Calculated properties

Compound	Symmetry	Case	Theory	Remark	Result
Ag7Al3	C2/m	+2.25% shear strain between [001] and [010]	EAM (force field)	-	strain-induced change in total energy 1.152 meV atom⁻¹; σ_shear 0.974 GPa
MgPb4S5	R-3m, no. 166	-1% uniaxial deformation along [11-20]	PET-MAD-S 1.6 (machine-learned potential)	-	strain-induced change in total energy 0.428 meV atom⁻¹; σ_uniaxial (tensile > 0) -0.559 GPa
Ba3SrTaNbO9	P3m1	+3% biaxial strain in the (0001) plane, other dimensions held	DFT (PBEsol)	-	strain-induced change in total energy 20.80 meV atom⁻¹; ⟨σ∥⟩ (tension positive) 7.009 GPa
α-Bi	-	-1.5% uniaxial deformation along [11-20]	DFT (r2SCAN)	-	strain-induced change in total energy 1.154 meV atom⁻¹; σ_uniaxial (tensile > 0) -0.685 GPa
HfTiGe2O8	I-4	-0.8% biaxial strain in the (001) plane	PET-MAD-S 1.6 (machine-learned potential)	-	strain-induced change in total energy 2.022 meV atom⁻¹; ⟨σ∥⟩ (tension positive) -4.131 GPa
Mg2Pb3Se3S2	Imm2, no. 44	+1.5% uniaxial deformation along [100]	SevenNet-0 (machine-learned potential)	-	strain-induced change in total energy 1.103 meV atom⁻¹; σ_uniaxial (tensile > 0) 0.930 GPa
C6H3Cl3	C2/c, no. 15	-2.4% biaxial strain in (001), no Poisson relaxation	PET-OMat-S+D3(BJ) (machine-learned potential)	-	strain-induced change in total energy 1.853 meV atom⁻¹; ⟨σ∥⟩ (tension positive) -0.930 GPa
ordered In0.125Ga0.875Te0.375Se0.625	P3m1, no. 156	-3% (0001) biaxial strain	rev-vdW-DF2	-	strain-induced change in total energy 15.43 meV atom⁻¹; ⟨σ∥⟩ (tension positive) -3.066 GPa
Zr4N5	I4/m, no. 87	+0.8% (001) biaxial strain	PET-OMAD-S (machine-learned potential)	-	strain-induced change in total energy 1.414 meV atom⁻¹; ⟨σ∥⟩ (tension positive) 2.116 GPa
Ne	Im-3m, no. 229	+1% (001) biaxial strain	DFT (LDA)	-	strain-induced change in total energy 0.052 meV atom⁻¹; ⟨σ∥⟩ (tension positive) -0.052 GPa
In6AlSb7	R3m, no. 160	+2% uniaxial deformation along [0001]	PBEsol+D3	-	strain-induced change in total energy 3.071 meV atom⁻¹; σ_uniaxial (tensile > 0) 1.470 GPa
brownmillerite Sr2In2O5	Ima2, no. 46	-1.6% (100) biaxial strain	DFT (PBEsol)	-	strain-induced change in total energy 4.321 meV atom⁻¹; ⟨σ∥⟩ (tension positive) -2.687 GPa
Pd7Al	I4/mmm, no. 139	+0.8% (001) biaxial strain	DFT (PBEsol)	doubtful	strain-induced change in total energy 0.990 meV atom⁻¹
Ba4NiBiO8	Cmmm	+3% uniaxial strain along [001]	MACE-MPA-0 (machine-learned potential)	-	strain-induced change in total energy 4.504 meV atom⁻¹; σ_uniaxial (tensile > 0) 2.753 GPa
NpH3	P-3m1, no. 164	+3.6% biaxial strain in (0001), no Poisson relaxation	MACE-MPA-0 (machine-learned potential)	doubtful	strain-induced change in total energy 17.49 meV atom⁻¹; ⟨σ∥⟩ (tension positive) 7.339 GPa
B20 CrGe	P213, no. 198	-0.75% uniaxial deformation along [111]	DFT (r2SCAN)	doubtful	strain-induced change in total energy 0.498 meV atom⁻¹; σ_uniaxial (tensile > 0) -1.389 GPa
CdPb4S4Se	R3m	+0.75% uniaxial strain along [11-20]	SevenNet-0 (machine-learned potential)	-	strain-induced change in total energy 0.177 meV atom⁻¹; σ_uniaxial (tensile > 0) 0.291 GPa
ordered In0.75Al0.25As0.5Sb0.5	P-4m2, no. 115	+3.6% uniaxial deformation along [100]	DFT (PBEsol)	-	strain-induced change in total energy 6.922 meV atom⁻¹; σ_uniaxial (tensile > 0) 2.225 GPa
CeNi2P2	I4/mmm, no. 139	-0.8% (100) biaxial strain	DFT (PBEsol)	-	strain-induced change in total energy 1.704 meV atom⁻¹; ⟨σ∥⟩ (tension positive) -2.489 GPa
BeCdZnSe3	Imm2	-3.6% uniaxial strain along [010], other dimensions held	DFT (r2SCAN)	-	strain-induced change in total energy 10.70 meV atom⁻¹; σ_uniaxial (tensile > 0) -4.175 GPa
ordered Ni3Si0.5Ge0.5	P4/mmm, no. 123	+1% uniaxial deformation along [100]	DFT (PBEsol)	-	strain-induced change in total energy 0.727 meV atom⁻¹; σ_uniaxial (tensile > 0) 2.403 GPa
Cs2PdF3Br	Amm2, no. 38	-2.25% (001) biaxial strain	DFT (r2SCAN)	-	strain-induced change in total energy 3.506 meV atom⁻¹; ⟨σ∥⟩ (tension positive) -0.885 GPa
Pt7Ni	Fm-3m	-3% uniaxial strain along [111]	EAM (force field)	-	strain-induced change in total energy 10.82 meV atom⁻¹; σ_uniaxial (tensile > 0) -7.859 GPa
In2GaS	Cmcm, no. 63	-2% (010) biaxial strain	PET-OMAD-S (machine-learned potential)	-	strain-induced change in total energy 4.631 meV atom⁻¹; ⟨σ∥⟩ (tension positive) -1.758 GPa
Mn5FePt2Ni8	P-1, no. 2	-2% (001) biaxial strain	DFT (r2SCAN)	doubtful	strain-induced change in total energy 10.55 meV atom⁻¹; ⟨σ∥⟩ (tension positive) -7.029 GPa
antiperovskite Sr3SnO	-	-1% (001) biaxial strain	MACE-MPA-0 (machine-learned potential)	-	strain-induced change in total energy 1.735 meV atom⁻¹; ⟨σ∥⟩ (tension positive) -1.033 GPa
ordered Sn0.3Ge0.4Si0.3	Imm2, no. 44	-0.75% (001) biaxial strain	DFT (r2SCAN)	-	strain-induced change in total energy 1.184 meV atom⁻¹; ⟨σ∥⟩ (tension positive) -0.919 GPa
In2Ti2O7	C2/m	+2% biaxial strain in the (001) plane	SevenNet-l3i5 (machine-learned potential)	-	strain-induced change in total energy 5.935 meV atom⁻¹; ⟨σ∥⟩ (tension positive) 3.297 GPa
SrTiN2O8	C2/c	-3.6% biaxial strain in the (100) plane, other dimensions held	DFT (r2SCAN)	-	strain-induced change in total energy 25.21 meV atom⁻¹; ⟨σ∥⟩ (tension positive) -9.693 GPa
Sc2GaF9	P-3m1	-3.6% uniaxial strain along [0001], other dimensions held	PET-MAD-S 1.6+D3(BJ) (machine-learned potential)	-	strain-induced change in total energy 8.500 meV atom⁻¹; σ_uniaxial (tensile > 0) -5.027 GPa
CdAs2	I4122, no. 98	+1.6% (100) biaxial strain	PET-OMAD-S (machine-learned potential)	-	strain-induced change in total energy 1.919 meV atom⁻¹; ⟨σ∥⟩ (tension positive) 0.783 GPa
Ca2Ag8BiSb	P-4m2, no. 115	[100]–[001] shear strain: +2.25%	MACE-MPA-0 (machine-learned potential)	-	strain-induced change in total energy 0.764 meV atom⁻¹; σ_shear 0.493 GPa